First-principles data

Within r²SCAN+rVV10, Cd4Te3Se in R3m is found to have a rms displacement along one axis at 298 K (Cd) of 0.163 Å, a rms displacement along one axis at 298 K (Te) of 0.146 Å and a rms displacement along one axis at 298 K (Se) of 0.135 Å.
BaO6PdPt in P312 was studied in r²SCAN, where its rms displacement along one axis at 298 K (Ba) equals 0.101 Å, its rms displacement along one axis at 298 K (Pd) equals 0.077 Å, its rms displacement along one axis at 298 K (Pt) equals 0.077 Å and its rms displacement along one axis at 298 K (O) equals 0.105 Å.
Ca2MnGaS5 in Cmc21 was studied in r²SCAN, where its rms displacement along one axis at 298 K (Ca) equals 0.111 Å, its rms displacement along one axis at 298 K (Mn) equals 0.097 Å, its rms displacement along one axis at 298 K (Ga) equals 0.096 Å and its rms displacement along one axis at 298 K (S) equals 0.099 Å.
STeZn2 in Cm was studied in r²SCAN, where its rms displacement along one axis at 298 K (Zn) equals 0.114 Å, its rms displacement along one axis at 298 K (Te) equals 0.099 Å and its rms displacement along one axis at 298 K (S) equals 0.096 Å.
Within r²SCAN, AgAuF6 in P312 is found to have a rms displacement along one axis at 298 K (Ag) of 0.112 Å, a rms displacement along one axis at 298 K (Au) of 0.109 Å and a rms displacement along one axis at 298 K (F) of 0.162 Å.
Within r²SCAN, antimony tetroxide in Pna2_1 is found to have a rms displacement along one axis at 298 K (Sb) of 0.065 Å and a rms displacement along one axis at 298 K (O) of 0.081 Å.
Within r²SCAN, Cu2HgSiSeS3 in Cm is found to have a rms displacement along one axis at 298 K (Cu) of 0.131 Å, a rms displacement along one axis at 298 K (Hg) of 0.143 Å, a rms displacement along one axis at 298 K (Si) of 0.086 Å, a rms displacement along one axis at 298 K (Se) of 0.098 Å and a rms displacement along one axis at 298 K (S) of 0.098 Å.
Au2BaSSe3Sn in P1 was studied in r²SCAN+rVV10, where its rms displacement along one axis at 298 K (Ba) equals 0.155 Å, its rms displacement along one axis at 298 K (Au) equals 0.143 Å, its rms displacement along one axis at 298 K (Sn) equals 0.124 Å, its rms displacement along one axis at 298 K (Se) equals 0.136 Å and its rms displacement along one axis at 298 K (S) equals 0.138 Å.
Within r²SCAN+U, CoMn2SiO4 in Cm is found to have a rms displacement along one axis at 298 K (Co) of 0.101 Å, a rms displacement along one axis at 298 K (Mn) of 0.097 Å, a rms displacement along one axis at 298 K (Si) of 0.081 Å and a rms displacement along one axis at 298 K (O) of 0.098 Å.
Within r²SCAN, Cr3Sn2Se8 in C2/m is found to have a rms displacement along one axis at 298 K (Cr) of 0.089 Å, a rms displacement along one axis at 298 K (Sn) of 0.102 Å and a rms displacement along one axis at 298 K (Se) of 0.096 Å.
H2O4Se in P2_12_12_1 was studied in r²SCAN+rVV10, where its rms displacement along one axis at 298 K (H) equals 0.179 Å, its rms displacement along one axis at 298 K (Se) equals 0.111 Å and its rms displacement along one axis at 298 K (O) equals 0.144 Å.
Ag2GaInSe2Te2 in C2 was studied in r²SCAN+rVV10, where its rms displacement along one axis at 298 K (Ag) equals 0.196 Å, its rms displacement along one axis at 298 K (In) equals 0.134 Å, its rms displacement along one axis at 298 K (Ga) equals 0.126 Å, its rms displacement along one axis at 298 K (Te) equals 0.135 Å and its rms displacement along one axis at 298 K (Se) equals 0.138 Å.
Zn2MnO3 in Cc was studied in r²SCAN+U, where its rms displacement along one axis at 298 K (Zn) equals 0.092 Å, its rms displacement along one axis at 298 K (Mn) equals 0.096 Å and its rms displacement along one axis at 298 K (O) equals 0.091 Å.
Within r²SCAN+rVV10, S3SrTe in Pna2_1 is found to have a rms displacement along one axis at 298 K (Sr) of 0.141 Å, a rms displacement along one axis at 298 K (Te) of 0.113 Å and a rms displacement along one axis at 298 K (S) of 0.140 Å.
ZnGa2TeSe3 in P1 was studied in r²SCAN+rVV10, where its rms displacement along one axis at 298 K (Zn) equals 0.115 Å, its rms displacement along one axis at 298 K (Ga) equals 0.104 Å, its rms displacement along one axis at 298 K (Te) equals 0.100 Å and its rms displacement along one axis at 298 K (Se) equals 0.102 Å.
Within r²SCAN, GeS2Sr in Pm is found to have a rms displacement along one axis at 298 K (Sr) of 0.100 Å, a rms displacement along one axis at 298 K (Ge) of 0.107 Å and a rms displacement along one axis at 298 K (S) of 0.104 Å.